Computed values

| formula | system | theory | remark | BE(C 1s) relative to E_vac of the surface prior to adsorption (single-line experimental calibration) [eV] |
|---|---|---|---|---|
| clean amorphous Al2O3 | C atom (in C2H5S; bonded to 2 H, C and S) of reacted EtSH (split into C2H5S (on Al) and H (on O)), coverage 0.90 per nm² | PBEsol ΔSCF on r2SCAN+rVV10 geometries | its lab check passed, but had no case like this; one small patch, and a learned potential made the glass; other products may be lower | 290.34 |